Simulation summary

We ran MACE-MPA-0 (machine-learned potential) on Nb2SnPb3O9 (P4/mmm) (remark: without LO-TO splitting) and found that its maximum zone-center phonon frequency (no LO-TO splitting) is 601 1/cm.